Computed values

According to r2SCAN+rVV10 with HSE06 band edges, the TiO₂(100) [P4₂/mnm]/γ-Bi₂MoO₆(110) heterojunction has a ΔEv (TiO₂ relative to Bi₂MoO₆) of -0.313 eV and a ΔEc (TiO₂ relative to Bi₂MoO₆) of 0.0161 eV.

According to r2SCAN+rVV10, cubic TiW(111) [bcc (111)] deposited on InSe(0001) [P6̄m2] (remark: this method failed a lab check: work of separation) has an interfacial work of separation of 2.57 J m-2.

At the r2SCAN+rVV10 level, hexagonal PrBr₃(101̄0) deposited on rhombohedral InGaZnO₄(112̄0) shows an interfacial work of separation of 0.493 J m-2, a shortest interfacial contact distance of 2.30 angstrom and an interface dipole potential step ΔV of 0.618 eV.

According to r2SCAN+rVV10, antifluorite Mg₂Si(110) deposited on rhombohedral RbTbSe₂(101̄4) has an interfacial work of separation of 0.808 J m-2, a shortest interfacial contact distance of 2.70 angstrom and an interface dipole potential step ΔV of 1.49 eV.

At the r2SCAN meta-GGA level, Nb₉AuIn (I4mm, #107) shows an E_f of -0.01 eV per atom.

According to r2SCAN+rVV10 with HSE06 band edges, the cubic BaO(100)/monoclinic AlNbO₄(001) heterojunction has a ΔEv (BaO relative to AlNbO₄) of 2.06 eV and a ΔEc (BaO relative to AlNbO₄) of 0.167 eV.

At the HSE06+SOC level, the junction between Al₀.₁₂₅Ga₀.₈₇₅N and AlN, coherently strained to (0001)-oriented AlN shows a ΔEc (AlN relative to Al₀.₁₂₅Ga₀.₈₇₅N) of 1.27 eV, a calculated Eg(Al₀.₁₂₅Ga₀.₈₇₅N) of 3.58 eV and a calculated Eg(AlN) of 5.64 eV.

At the r2SCAN+rVV10 with HSE06 band edges level, the cubic CaS(100)/cubic Si(100) heterojunction shows a ΔEv (CaS relative to Si) of -1.85 eV and a ΔEc (CaS relative to Si) of 0.433 eV.